Calculations on Mo7CoCu16O32 (space group P1, No. 1) with DFT-HSE06 yield a calculated band-gap energy of 0.8 eV. With DFT-HSE06, we obtain for Pb3GeS4 (space group Pm) a calculated band-gap energy of 1.6 eV. With DFT-HSE06, we obtain for ZrIn2Se3 (space group P21/m, No. 11) a calculated band-gap energy of 0.4 eV. With DFT-HSE06, we obtain for Ho3Pd8Bi4 (space group Fm-3m) (remark: 4f levels left out) a calculated band-gap energy of 0.0 eV. Calculations on LaSbO4 (space group P21/c, No. 14) with DFT-HSE06 yield a calculated band-gap energy of 4.1 eV. Calculations on pyrite-type MgSe2 (space group Pa-3) with evGW0 yield a calculated band-gap energy of 3.4 eV. With r2SCAN+rVV10, we obtain for Cu2SiTe3 (space group Cc, No. 9) a calculated band-gap energy of 0.4 eV. Calculations on BiDyBa2O6 (space group Fm-3m, No. 225) with DFT-r2SCAN (remark: 4f levels left out) yield a calculated band-gap energy of 2.7 eV. Calculations on Cu2RbI3 (space group Pnma, No. 62) with DFT-HSE06 yield a calculated band-gap energy of 3.5 eV. With DFT-r2SCAN, we obtain for Ta2N (space group P42/mnm, No. 136) a calculated band-gap energy of 0.0 eV. Experiment gives Ta2N (hexagonal, P63/mmc) a band gap of 0 eV (metallic, no gap). With HSE06+D3, we obtain for SnZnCu2Te2Se2 (space group C2, No. 5) a calculated band-gap energy of 0.8 eV. Calculations on SnZrF6 (space group Fm-3m, No. 225) with HSEsol yield a calculated band-gap energy of 5.5 eV. Calculations on Ga2BaGeS6 (space group P1, No. 1) with DD-r2SCANH with spin-orbit coupling yield a calculated band-gap energy of 4.4 eV. Experiment gives Ga2BaGeS6 (trigonal, R3) a band gap of 3.26 eV. With an optimally tuned hybrid with spin-orbit coupling, we obtain for Sc4Y2O9 (space group P-3c1, No. 165) a calculated band-gap energy of 6.7 eV. Calculations on AgVOF4 (space group P21/c) with an optimally tuned hybrid with spin-orbit coupling yield a calculated band-gap energy of 5.3 eV. With DFT-r2SCAN, we obtain for A15 AuTa3 a calculated band-gap energy of 0.0 eV. When AuTa3 (Pm-3n) is measured, the band gap is 0 eV (A15, a metal, no gap). Calculations on Cu3Ge (space group P63/mmc, No. 194) with DFT-PBEsol yield a calculated band-gap energy of 0.0 eV. With HSE06 with spin-orbit coupling, we obtain for CaLiSb (space group F-43m, No. 216) a calculated band-gap energy of 1.0 eV. Calculations on V3ZnO7 (space group Pnma, No. 62) with r2SCANh yield a calculated band-gap energy of 2.6 eV. With r2SCAN+rVV10, we obtain for AlInBaSe4 (space group P4/nbm, No. 125) a calculated band-gap energy of 2.1 eV. Calculations on Zn8P8TeSe8S15 (space group P1, No. 1) with r2SCAN+D4 yield a calculated band-gap energy of 2.0 eV. With DFT-HSE06, we obtain for Mg2Si2SbP3 (space group C2, No. 5) a calculated band-gap energy of 1.6 eV. Calculations on AgCaAsO4 (space group Cmcm, No. 63) with DFT-HSE06 yield a calculated band-gap energy of 3.1 eV. Calculations on RhRu2 (space group Cmcm, No. 63) with DFT-r2SCAN yield a calculated band-gap energy of 0.0 eV.